First-principles data

r2SCAN+rVV10 run on isolated slab with 8 metal-atom layers built from bulk P42/nmc ZrO2 in the (112) orientation, HCl adsorbed on both surfaces at 3 per 37 Å² each, indexed to lattice parameters 3.6, 3.6 and 5.2 Å (remark: not checked against measurements; it may have no barrier to the lower form; only metastable) finished: mean bond length of OH bound to 3 cations (at the surface) = 2.28 Å, mean Bader charge of OH bound to 3 cations (at the surface) = -0.70 e, mean bond length of H2O bound to 1 cation (at the surface) = 2.23 Å, mean Bader charge of H2O bound to 1 cation (at the surface) = -0.01 e
HSE06 run on zinc-blende Si0.5Ge0.5, Va_Si-Va_Ge associate, an ordered alloy, charge -1, spin 1/2, about C1 symmetry, nucleus: Ge with 4 Si at 2.41 to 2.60 Å, 5.32 Å from the atom with the most spin (remark: the ground state is unsure; sensitive to the k-mesh; rough, as it's sensitive to the k-mesh; the isotropic part lacks core polarization) finished: isotropic ⁷³Ge hyperfine coupling a = -19.4 MHz, axial ⁷³Ge hyperfine coupling b (A∥ = a + 2b) = -1.47 MHz
RPBE//r2SCAN+rVV10 run on fluorine-terminated m-HfO2(-111) with a F surface density of 18.3 nm⁻², ligand transfer F* + NbCl5 → Cl* + NbFCl4, which hands Cl to a top Hf atom (originally bonded to 5 F and 3 O), 1.31 nm^2 surface supercell (remark: not checked against measurements; the product has a lower form; the starting site has a lower form; the surface is metastable, as it has a lower form) finished: reaction energy (from the separated reactants to the separated products) = -0.09 eV, desorption energy of the gaseous product = -0.34 eV
ωB97M-V//r2SCAN+rVV10 run on InCp adsorbed on α-cristobalite SiO2(101) with 4.9 single silanols per nm², non-dissociative adsorption, θ = 0.61 nm⁻² (remark: the same calculation in r2SCAN+rVV10 missed its lab check) finished: adsorption energy (negative if bound) = -0.68 eV
r2SCAN with semicore states run on amorphous InGaZnO4 (cooled at 270 K/ps), O atom (bonded to 3 In and 1 Zn at 1.98 to 2.35 Å), defect-free, quenched sample 2 (remark: such values missed their lab check; a learned potential made the glass) finished: quadrupole coupling C_Q of ¹⁷O = 2.77 MHz
r2SCAN run on Cu2Al3 in P-3m1 finished: lattice constant a = 4.102 Å, lattice constant c = 4.991 Å [experiment: a = 4.106, c = 5.094 Å (τ3)]
r2SCAN+rVV10 run on a free-standing (011) film of 8 cation layers cut from polar orthorhombic (Pca21) Hf0.5Zr0.5O2, polar axis c, Hf and Zr in alternate planes, with 3 H2O taken up on each face per 37 Å² cell (remark: the same calculation in HSE06 missed its lab check; sensitive to the arrangement of H; the k-mesh can miss a band edge) finished: ionisation energy (from the bulk band edge, polarization's positive face) = 5.52 eV, ionisation energy (from the bulk band edge, polarization's negative face) = 7.82 eV
r2SCAN-D4//ωB97X-D3(BJ) run on the gas-phase dissociative ionization e⁻ + GaMe2(OiPr) → GaMe(OiPr)⁺ + CH3 + 2 e⁻ (remark: not checked against measurements) finished: thermochemical threshold energy at 0 K = 9.33 eV
HSE06 on r2SCAN geometries run on an extra Al atom in amorphous CaMgSi2O6, charge +3, mean over cells (remark: not checked against measurements; a learned potential made the glass; a lower path may be missing) finished: barrier to migrate 10 Å from its lowest site = 4.03 eV
PBEsol run on anatase TiO2 supercell of 8 formula units with 2 Ga substituting for Ti and 2 Cl for O, relaxed to zero stress, lowest-energy configuration sampled, SG P21, axes as in ideal anatase, a ≤ b (remark: the same calculation in PBEsol on the r2SCAN+rVV10 structure missed its lab check; the anatase cell is probably only metastable) finished: optical permittivity along a = 5.66, optical permittivity along b = 5.66, optical permittivity along c = 5.12
transition-state theory on r2SCAN+rVV10 run on Ru (0001), bare, reaction Ru(EtCp)2 → C14H17Ru* + H* (by C-H scission; Ru(EtCp)2 = bis(ethylcyclopentadienyl)ruthenium) at a full inhibitor layer of acetylacetone (enol) (bound by Hacac → C5H7O2* + ½ H2; 2.5 per nm²), less one molecule per cell,, 10 Pa gas pressure, 1.57 nm² cell (remark: not checked against measurements; assumes that the H is carried off; with estimated vibrations) finished: log10 of the net rate per site in s⁻¹, ignoring competing reactions (150 °C) = 4.2, log10 of the net rate per site in s⁻¹, ignoring competing reactions (250 °C) = 4.1, log10 of the net rate per site in s⁻¹, ignoring competing reactions (350 °C) = 3.7
HSE06 + Boltzmann transport with a constant mean free path run on Li7Ge2 in Cmmm, r2SCAN structure, axes c < a < b (remark: the same calculation in r2SCAN missed its lab check; so anisotropic that a polycrystal's value can lie far from the mean) finished: apparent carrier density from the size of the mean Hall coefficient at 295 K = 2.01 ×10²² cm⁻³, Hall mobility at 295 K per nm of mean free path = 0.617 cm²/(V s)